Computed values

## PdSe2Br6 in P-1
r2SCAN+D3(BJ) results
calculated minimum direct band gap: 1.494 eV

## C18H16N2O4 in P-1, no. 2
HSE06+D3(BJ) results
calculated minimum direct band gap: 3.566 eV
hole effective mass mh* harmonically averaged over directions: 3.419 m_0